{"formula": "MoO2F", "sg": "P4/mmm, #123", "xc": "r2SCAN+rVV10", "shear modulus [GPa]": 92, "Young's modulus [GPa]": 236}
{"formula": "MoO3", "sg": "P21", "xc": "DFT-r2SCAN", "shear modulus [GPa]": 43.5, "Young's modulus [GPa]": 90.9}
{"formula": "RuN3Cl2", "sg": "P-1", "xc": "r2SCAN+rVV10", "shear modulus [GPa]": 13, "Young's modulus [GPa]": 34}
{"formula": "Ir3B2", "sg": "R-3c", "xc": "DFT-r2SCAN", "shear modulus [GPa]": 78, "Young's modulus [GPa]": 215}
{"formula": "Ga3AlO6", "sg": "R-3, #148", "xc": "DFT-r2SCAN", "shear modulus [GPa]": 91, "Young's modulus [GPa]": 239}
{"formula": "CuNiVO4", "sg": "Cmcm, #63", "xc": "DFT-r2SCAN", "shear modulus [GPa]": 55, "Young's modulus [GPa]": 148}
{"formula": "CaAl2SiS6", "sg": "P1, #1", "xc": "DFT-r2SCAN", "shear modulus [GPa]": 13, "Young's modulus [GPa]": 33}
{"formula": "Rh3IrP4Te4", "sg": "R3, #146", "xc": "DFT-r2SCAN", "shear modulus [GPa]": 99, "Young's modulus [GPa]": 242}